Calculated properties

formula & symmetry & method & remark & electron effective mass [m_e] \\
\hline
monoclinic Al$_2$BP$_3$ & Pm, #6 & PW91 & doubtful & 0.42 \\